First-principles data

When Y3SbSe2 (#71) is calculated with r2SCAN, the G is 41 GPa and the elastic modulus (E) is 104 GPa.